crystal & symmetry & case & functional & remark & result \\
\hline
kesterite Cu2ZnGeTe4 & - & In dopant on a Ge site, 1 in 5 & optB88-vdW & doubtful & substitutional energy -0.58 eV \\
MgCd2HgTe4 & Amm2 & - & HSE06 & - & theoretical largest E_g near the Fermi energy 1.188 eV; theoretical HOMO-LUMO energy gap ΔE_HL 1.188 eV \\
Ca2Au2PSb & P3m1 & (11-20) facet, 8.9 Å film & HSE12s & doubtful: this k-mesh is coarse for a metal & ionisation energy 4.15 eV \\
Sc6SbAs3S2 & P-1 & Ga dopant on a Sc site (next to 3 As, 2 S and 1 Sb), 1 in 18 & HISS & - & average DOS within approximately ±0.4 eV of the Fermi level 0.229 states/eV per atom \\
Pd3AuBi2Sb6 & R-3 & - & mBEEF & - & average DOS within approximately ±0.4 eV of the Fermi level 0.396 states/eV per atom \\
Rb2KNbO4 & I-42m & neutral Rb-on-K antisite, 32-atom cell & r²SCAN0 & - & theoretical largest E_g near the Fermi energy 5.697 eV; theoretical HOMO-LUMO energy gap ΔE_HL 5.697 eV \\
LaCu2GeSi & I4mm & neutral Cu-on-La antisite, 25-atom cell & r2SCAN & - & average DOS within approximately ±0.4 eV of the Fermi level 0.318 states/eV per atom \\
PuBr3 (plutonium tribromide) & Cmcm & - & PBEsol+U & - & maximum spin magnetic moment on a single atom 4.793 Bohr magnetons \\
CoPtCuAl5 & P4mm & (110) surface, 8.0 Å film & r2SCAN & - & WF 4.72 eV \\
SrCaRuH6 & F-43m & - & r2SCAN & - & atomic volume 11.3 Å³ per atom \\
ZrGeO4 & I41/a & Li substituting for Ge, 1 in 10 & PBEsol & - & net spin magnetisation per cell 3 Bohr magnetons; maximum spin magnetic moment on a single atom 0.395 Bohr magnetons \\
ScNi2P2 & I4/mmm & (100) facet, 5.6 Å film & vdW-DF & - & average DOS within approximately ±0.2 eV of the Fermi level 0.659 states/eV per atom \\
Ge7Si4C & Cm & neutral Si vacancy defect (site 3 of 4), 36-atom cell & PBEsol & - & average DOS within approximately ±0.4 eV of the Fermi level 0.181 states/eV per atom \\
CaPdO3 & P6322 & - & SevenNet-0 (machine-learned potential) & - & K_0 92 GPa \\
TiF (titanium monofluoride) & - & Cl dopant on a F site in a sheet, 1 in 18 & LDA & - & average DOS within approximately ±0.4 eV of the Fermi level 0.373 states/eV per atom \\
BaPbCl4 & P4/mmm & (101) facet, 16.3 Å film & rSCAN & - & conduction band minimum below the vacuum level 3.67 eV \\